DFT results

With DFT (PBEsol), we obtain for trigonal CoPdNi4 (P3m1) (remark: without LO-TO splitting) a top zone-centre optical mode of 300 cm⁻¹.
With rVV10, we obtain for rhombohedral Li2SeI6 (R-3) (remark: without LO-TO splitting) a top zone-centre optical mode of 233 cm⁻¹.